r2SCAN on HSE06 geometries gives the (Zr_Al + Zn_Al) complex in 2H-aluminium nitride (charge +1, spin 1/2, about Cs symmetry, nucleus: Zn with 4 N at 1.96 to 2.18 Å, part of the defect, 2.18 Å from the atom with the most spin) (remark: the isotropic part lacks core polarization) an isotropic ⁶⁷Zn hyperfine coupling a of -47.7 MHz and an axial ⁶⁷Zn hyperfine coupling b (A∥ = a + 2b) of 9.44 MHz. r²SCAN predicts that an In atom (bonded to 5 O and 1 H; to 5 O without the defect; 1.98 Å from the defect) at an O vacancy with one H 4.1 Å away (charge +1; as H on metal; the missing O was bonded to 4 In; the metals nearest to the vacant site are In at 2.2 Å, In at 2.3 Å, In at 2.5 Å, In at 2.7 Å and Zn at 2.9 Å) in a-In-Zn-O (cation ratio In:Zn = 5:1) (remark: not checked against measurements; a learned potential made the glass; without the cell's charged background, about 0.2 eV higher per unit of positive charge; with the core hole its sign may differ) has an initial-state In 1s binding-energy shift (relative to its element's mean in the defect-free film) of 0.51 eV and an initial-state In 1s binding-energy shift (relative to the same atom without the defect) of 0.49 eV. r²SCAN gives a Ga atom (bonded to 5 O at 1.85 to 1.98 Å) in a-InGaZnO (In:Ga:Zn = 2:1:1) (defect-free quenched configuration #8) (remark: such values missed their lab check; a learned potential made the glass) a quadrupole coupling C_Q of ⁷¹Ga of 9.0 MHz and a field-gradient asymmetry η of 0.51. rev-vdW-DF2//r2SCAN+rVV10 predicts that the removal of one surface atom as SiH3(g) on 4H-SiC(000-1) with one H on each top C atom, after adsorbing 12.2 H per nm² (surface unit cell of 0.98 nm²) (remark: not checked against measurements; a rebuilt layer, which a real surface needn't reach; an upper bound; on the hexagonally stacked one of this polytype's two terraces) has a removal energy (at the easiest site found, with any ligands taken from the surface) of 3.39 eV.